Simulation summary

At the HSE06 on r2SCAN geometries level, an H atom (of a hydroxyl; nearest O at 1.021 and 1.60 Å; its O has Ga at 2.05 Å (which has 5 O), In at 2.25 Å (3 O), In at 2.28 Å (6 O)) at interstitial H (charge -1; as a hydroxyl; nearest metals Ga at 2.3 Å, Ga at 2.5 Å, In at 2.6 Å, In at 3.1 Å and In at 3.2 Å) in amorphous In-Ga-Zn oxide (In:Ga:Zn = 3:2:1) (remark: such values missed their lab check, which had only other elements; a learned potential made the glass; metals trap two of the electrons, and in HSE06 such forms are almost never as stable as charge +1; includes a lasting rearrangement of the glass) shows a quadrupolar coupling C_Q(²H) of 0.158 MHz and an asymmetry η_Q of the quadrupole coupling tensor of 0.09.
At the HSE06 on r2SCAN geometries level, an H atom (neighbours Ga at 1.58 Å (which has 3 O), Ga at 2.12 Å (4 O); nearest O at 2.67 and 2.78 Å) at interstitial H (charge -1; as H on metal; nearest metals Ga at 1.6 Å, Ga at 2.1 Å, In at 3.1 Å, Ga at 3.3 Å and Ga at 3.4 Å) in amorphous InGaZnO_x (In/Ga/Zn molar ratio 1/4/1) (remark: such values missed their lab check, which had only other elements; a learned potential made the glass; usually not the lowest form at this charge; includes a lasting rearrangement of the glass) shows a quadrupolar coupling C_Q(²H) of 0.073 MHz and an asymmetry η_Q of the quadrupole coupling tensor of 0.16.
According to HSE06 on r2SCAN geometries, an H atom (neighbours Ga at 1.58 Å (which has 4 O), Ga at 1.74 Å (4 O); nearest O at 2.38 and 2.39 Å) at an O vacancy holding one H (charge -1; as H on metal; the missing O was bonded to 3 Ga; nearest metals Ga at 1.6 Å, Ga at 1.8 Å, Ga at 2.5 Å, Ga at 3.4 Å and Ga at 3.6 Å) in amorphous ternary oxide containing indium and gallium in a mole ratio of 1 to 5 (remark: such values missed their lab check, which had only other elements; a learned potential made the glass; metals trap two of the electrons, and in HSE06 such forms are almost never as stable as charge +1) has a quadrupolar coupling C_Q(²H) of 0.116 MHz and an asymmetry η_Q of the quadrupole coupling tensor of 0.04.